r²SCAN run on hexagonal YCu₃Ga₂(101̄0) slab (P6₃/mmc, No. 194), 3.5 Å film finished: DOS within ~0.2 eV of EF = 0.504 states/eV per atom
HSE run on monoclinic PtPdIn(010) slab (C2/m, No. 12), 4.1 Å film (remark: doubtful) finished: DOS within ~0.2 eV of EF = 0.473 states/eV per atom
GGA-PBEsol run on AgCu5 (Cmmm), (010) surface, 21.9 Å film (remark: doubtful) finished: DOS within ~0.2 eV of EF = 0.266 states/eV per atom
LDA run on tetragonal V₈Mo(100) slab (I4/mmm, No. 139), 13.4 Å film finished: DOS within ~0.2 eV of EF = 1.296 states/eV per atom
HSE run on tetragonal Mg₂Sc₂Zr (I4/mmm, No. 139) finished: DOS within ~0.2 eV of EF = 0.602 states/eV per atom
GGA-PBEsol run on orthorhombic NbPtSi(010) slab (Pnma, No. 62), 7.6 Å film finished: DOS within ~0.2 eV of EF = 0.845 states/eV per atom
r²SCAN run on tetragonal InSn₃(100) slab (I4/mmm, No. 139), 4.7 Å film (remark: doubtful) finished: DOS within ~0.2 eV of EF = 0.365 states/eV per atom
LDA run on orthorhombic Y₂GeAs(010) slab (Cmcm, No. 63), 11.1 Å film finished: DOS within ~0.2 eV of EF = 0.492 states/eV per atom
r²SCAN run on monoclinic Ba₂Zn₂Al(010) slab (C2/m, No. 12), 7.4 Å film (remark: doubtful) finished: DOS within ~0.2 eV of EF = 0.656 states/eV per atom
GGA-PBEsol run on monoclinic Pt₅Sn(100) slab (C2/m, No. 12), 16.7 Å film finished: DOS within ~0.2 eV of EF = 0.967 states/eV per atom
GGA-PBEsol run on orthorhombic ZrTi₃N₂ (Amm2, No. 38) finished: DOS within ~0.2 eV of EF = 0.496 states/eV per atom, Hill shear modulus = 118.5 GPa, Young's modulus (Voigt–Reuss–Hill average) = 298.8 GPa, Poisson's ratio (Voigt–Reuss–Hill average) = 0.261, speed of sound (longitudinal, polycrystalline) = 8.074 km s⁻¹, S-wave velocity of the polycrystalline material = 4.593 km s⁻¹
HSE run on Mg₂Zn₃Al₂, (010) thin film, about 10 Å thick (on the ordered crystal's own axes), with Cd for the outermost Mg finished: DOS within ~0.2 eV of EF = 0.375 states/eV per atom
WC run on tetragonal La₄YAu₅ (P4/mmm, No. 123) finished: DOS within ~0.2 eV of EF = 0.865 states/eV per atom
GGA-PBEsol run on trigonal W₂RuNi₂Si₄(112̄0) slab (P3m1, No. 156), 5.9 Å film finished: DOS within ~0.2 eV of EF = 0.764 states/eV per atom
r²SCAN+SOC run on hexagonal TiAuAl(112̄0) slab (P6̄m2, No. 187), 10.9 Å film finished: DOS within ~0.2 eV of EF = 0.957 states/eV per atom
WC run on kotulskite (palladium monotelluride), (101̄0) face, 3.6 Å film finished: DOS within ~0.2 eV of EF = 0.614 states/eV per atom